Computed values

formula & space group & system & theory & effective mass of electrons [m₀] \\
\hline
Mg$_2$NiS$_4$ & Cmmm, #65 & - & r2SCAN & 0.41 \\
ClSbTe & P3m1, #156 & nanosheet, 2-layer slab & TASK & 0.18 \\